crystal & space group & case & method & remark & result \\
\hline
Si & Fd-3m & under a constant hydrostatic pressure of 8 GPa, in shear on (111) along [11-2], other stresses relaxed, stress and strain counted from the hydrostatic state & r2SCAN meta-GGA & - & frequency of the softest non-translational phonon mode in a small supercell under 24.5% shear strain (negative values denote imaginary modes) 3.28 THz \\
TiN & Fm-3m & under a constant hydrostatic pressure of 8 GPa, in tension along [100], other stresses relaxed, stress and strain counted from the hydrostatic state & r2SCAN meta-GGA & past the first instability in r2SCAN & lowest vibrational frequency of a small supercell strained 10% in tension (rigid translations removed, imaginary shown as negative) -1.86 THz; lowest vibrational frequency of a small supercell strained 12.5% in tension (rigid translations removed, imaginary shown as negative) -6.44 THz \\